DFT results

Compound; Symmetry; Method; D(EF) [per eV per atom]
Pd1 Zr5; Cmmm; DFT (r2SCAN); 1.09
Ga6 Mn1; P2_1/m; DFT (r2SCAN); 0.38
Sc6NiPd5; Immm; DFT (r2SCAN); 0.60
Pd12 Sn3 Te1; P4/mmm; DFT (r2SCAN); 0.31
ordered Ba0.5Ca0.5Ga; Cmcm; DFT (r2SCAN); 0.28
Ru1 Y2 Zn1; P4/mmm; DFT (r2SCAN); 0.65
C3 Cs1 N3 Re1; Fm-3m; DFT (r2SCAN); 0.19
Ag1 Ga1 Mg1; Pmma; DFT (r2SCAN); 0.30
Mo1 Sb2; C2/m; DFT (r2SCAN); 0.32
Ba1 Sn2 Yb1 Zn2; P-3m1; DFT (r2SCAN); 0.32
As2 Au1 Sr2; C2/m; r2SCAN+rVV10; 0.046
La1 Pd4 Zn8; I4/mmm; DFT (r2SCAN); 0.47